Computed values

## θ-Al2O3 (C2/m), F on O's site next to interstitial H, in its lowest form at each charge
DFT-r2SCAN results
remark: one charge would lose its carrier to a band; not checked against measurements
(0/2−) charge transition level above the VBM: 5.74 eV
pressure coefficient of the energy separation from the VBM up to the (0/-2) level: 17 meV/GPa
∂(E$_{CBM}$ − ε(0/-2))/∂P: 28 meV/GPa

## amorphous In-Ga-Zn-O (In:Ga:Zn = 3:1:1), O atom (bonded to 2 In and 1 Ga at 1.86 to 2.08 Å), no defects, quench #1
r2SCAN with semicore states results
remark: such values missed their lab check; a learned potential made the glass
nuclear quadrupole coupling constant C_Q of ¹⁷O: 5.41 MHz

## gaseous SiCl2(SMe2), name: dichloro(dimethyl sulfide)silicon
ωB97M-V//ωB97X-D3(BJ) results
E(cation//cation) − E(cation//neutral): -0.69 eV

## solid C8H18Ge2 (SMILES [CH3][Ge]([CH3])([CH3])[C]#[C][Ge]([CH3])([CH3])[CH3]), molecular solid, space group: P21/c, formula units per primitive cell: 2, packing: hypothetical, from the Si analog
r2SCAN+rVV10//rev-vdW-DF2 results
remark: the same calculation in rev-vdW-DF2 missed its lab check on differences between like compounds; melting and decomposition are ignored; a very soft mode may overstate the entropy and pressure
vapour pressure at -50 °C expressed as log₁₀(p/Pa): -1.4
vapour pressure at 0 °C expressed as log₁₀(p/Pa): 1.9
vapour pressure at 25 °C expressed as log₁₀(p/Pa): 3.1
vapour pressure at 50 °C expressed as log₁₀(p/Pa): 4.1
T$_{sub}$(P$_{vap}$ = 1 Torr): 277 K

## bare (0001)-oriented Co, band of the in-plane vibration of H bonded to three Co (the lower in wavenumber of 2 such; one mode per cell) at the reacting site after the step EtSH → SEt* + H* (EtSH dissociates at a bond to H), 0.8 nm² per periodic cell
DFT-PBEsol results
remark: such values missed their lab check in r2SCAN+rVV10; the product may have lower forms
vibrational frequency in the harmonic approximation: 918 cm-1

## β-Si3N4(0001) with 6.0 NH2 and 6.0 NH per nm², band of the antisymmetric N-H stretch of weakly hydrogen-bonded NH2 bonded to Si (3 modes per cell) at the reacting site before the step N-H* + Hf(OMe)4 → N-Hf(OMe)3* + MeOH, 1.5 nm² cell
r2SCAN+rVV10 results
bond length averaged over the stretching bonds: 1.011 angstrom
Cartesian harmonic force constant k coupling the two atoms along their bond: 41.8 eV/Å²
d$_{HB}$(H···N): 2.24 angstrom

## p(2×2) asymmetric-dimer model of clean Si(100), one impact of a neutral 25 eV Ar atom, incident along the normal, on a line that passes 1.31 Å from Si 0.7 Å below the top and 0.90 Å from Si 1.4 Å below the top, slab at 0 K, depths below the host's highest atom, negative above it
r2SCAN molecular dynamics results
remark: one trajectory, not a mean
ΔE$_{pot}$(t = 1.2 fs): -0.02 eV
ΔE$_{pot}$(t = 7.1 fs): 0.10 eV
ΔE$_{pot}$(t = 13 fs): 0.76 eV
ΔE$_{pot}$(t = 19.1 fs): 3.23 eV
ΔE$_{pot}$(t = 25.9 fs): 9.47 eV
ΔE$_{pot}$(t = 27.5 fs): 10.47 eV

## gas-phase reactant complex for MoOF$_{4}$ + Si(O)(OSiH$_{3}$)$_{2}$ → MoO(OSiF(OSiH$_{3}$)$_{2}$)F$_{3}$, singlet; second reactant: a molecular model of a silanone, which is an Si=O; surface modeled: silica
ωB97X-V results
molybdenum–fluorine distance for the bond that the reaction cleaves: 2.11 angstrom
MBO of the Mo–F bond that breaks in the reaction: 0.38
r_Mo–O (bond formed during the reaction): 4.22 angstrom
Mayer bond order of the Mo–O bond formed in the reaction: 0.00
r_Si–F (bond formed during the reaction): 1.76 angstrom
Mayer bond order of the Si–F bond formed in the reaction: 0.66

## amorphous Ga-Zn oxide (Ga:Zn = 1:1), Ga atom (neighbours O at 1.82, 1.84, 1.85 and 1.89 Å; nearest metal Ga at 3.10 Å; 4.08 Å from the defect) at interstitial H (charge 0; as H on metal; nearest metals Zn at 1.7 Å, Zn at 1.9 Å, Ga at 3.1 Å, Zn at 3.4 Å and Ga at 3.6 Å)
LAK on r2SCAN geometries results
remark: a learned potential made the glass; the structure isn't a minimum in HSE06; this form is never the stable one in HSE06
local s spin magnetization inside the PAW sphere: -0.001 electrons
spin-up minus spin-down p occupancy of the atom's PAW sphere: 0.000 electrons
d contribution to the atomic spin moment inside the PAW sphere: 0.001 electrons

## gas-phase dissociative ionization e⁻ + InMe3(NHMe2) → InMe3⁺ + HNMe2 + 2 e⁻
PBE0-D3(BJ)//ωB97X-D3(BJ) results
remark: not checked against measurements
thermochemical threshold at 0 K: 8.66 eV

## amorphous In-Ga-Zn oxide (In:Ga:Zn = 1:3:2), O atom (neighbours Ga at 1.87 Å (which has 4 O), Ga at 1.92 Å (3 O), In at 2.09 Å (5 O); 2.3 Å from the defect) at an O vacancy (charge 0; the missing O was bonded to 1 In, 1 Ga and 1 Zn; nearest metals Ga at 1.4 Å, Zn at 1.6 Å, In at 2.4 Å, Ga at 3.1 Å and In at 3.4 Å)
DFT-r2SCAN results
remark: not checked against measurements; a learned potential made the glass; with the core hole its sign may differ
ΔE$_{B}$(O 1s, initial state) with respect to the pristine-film O average: 0.12 eV
initial-state oxygen 1s core-electron binding energy minus that of the same atom without the defect: 0.41 eV

## gaseous Mo(dmae)2⁺, quartet, cation of: bis(2-dimethylaminoethoxo)molybdenum
r2SCAN-D4//ωB97X-D3(BJ) results
remark: the doublet is spin-contaminated, so the true gap may differ much
relative electronic energy of the doublet state (quartet = 0): 0.57 eV